Simulation summary

[r2SCAN on HSE06 geometries] diamond cubic Si (Fd-3m), Au on Si's site next to Ge on Si's site, charge 0, spin 3/2, about C3v symmetry (remark: the ground state is unsure): combined contribution of all gold atoms to the net spin magnetisation = 0.50 electrons, combined contribution of all germanium atoms to the net spin magnetisation = 0.28 electrons, combined contribution of all silicon atoms to the net spin magnetisation = 2.22 electrons